Simulation summary

crystal	symmetry	system	theory	remark	substitution energy [eV]
Al9 Cu4 Pt2	R3	Au_Pt center (site 2 of 2), substituted fraction x = 1/4	r2SCAN+SOC	-	1.91
Mg2CdZn3S6	Cm	Br substituting for S (next to 2 Cd and 2 Zn), 1 in 12	PET-OMat-S+D3(BJ) (machine-learned potential)	-	1.14
ordered Sr₀.₇₅Ca₀.₂₅FeO₃	P4/mmm	Ru_Fe center, substituted fraction x = 1/8	DFT-PBEsol	doubtful	1.32
Ta3Mo13	Amm2	Nb substituting for Ta (site 1 of 2), 1 in 6	DFT-HSE06	-	0.17
Ag1 Sr4	R3̄m	Au_Ag center, substituted fraction x = 1/7	BEEF-vdW	doubtful: it includes the strain energy of another functional's geometry	-1.23
Pt2 S5 Se1 Ti1	P3m1	P_Se center, substituted fraction x = 1/4	rVV10	-	1.39
Al3 Fe1 Si2 Y3	P6̄2m	Ni_Si center, substituted fraction x = 1/6	DFT-r2SCAN	-	1.32
Hf3 O8 Sn1	P2	S_O center (site 1 of 4), substituted fraction x = 1/16	SCAN+rVV10	doubtful: it includes the strain energy of another functional's geometry	5.18
N1 O1 Ta1	C2/m	Ir_Ta center (next to 3 N and 3 O), substituted fraction x = 1/12	r2SCAN+rVV10	doubtful: it includes the strain energy of another functional's geometry	8.07
geikielite (MgTiO3)	R-3	Ru substituting for Ti, 1 in 14	DFT-r2SCAN	-	7.40
Ba2Pt5Ga4	Fmmm	Si substituting for Ga, 1 in 12	DFT-HSE06	-	0.00
ordered In₀.₇₅Al₀.₂₅As₀.₇₅Sb₀.₂₅	Pmm2	P_Sb center, substituted fraction x = 1/4	AM05	doubtful: it includes the strain energy of another functional's geometry	-0.48